Simulation summary

With r²SCAN+rVV10, we obtain for NdHO in No. 216 a formation energy of -2.40 eV per atom.
With r2SCAN meta-GGA, we obtain for an AuO(100) slab in No. 131 a work function of 5.93 eV.
With r²SCAN+rVV10, we obtain for the (110) surface of PtGeSe in P213 a surface energy of 1.51 J/m².
With r²SCAN+rVV10, we obtain for the (10-1) surface of Sr3Ge2P2 in P21/m a work function of 2.75 eV.
Calculations on the (116) surface of ZnBe2O3 in I-4m2 with r2SCAN meta-GGA yield an ionization potential of 6.45 eV.
Calculations on ZrTi2O6 in P1 with r²SCAN+rVV10 yield a volume of 10.8 Å³ per atom.
With r2SCAN meta-GGA, we obtain for NaCaWReO8 in I-4 a net magnetic moment of 0.00 μB per atom.
With Boltzmann equation in PET-MAD, on a structure that the potential relaxed and DFT didn't, we obtain for Zn2AuGaTe4 in No. 121 (temperature: 300) a mean width of the phonons, as a share of their frequency, at 300 K by the Boltzmann equation in a learned potential of 10.16 %.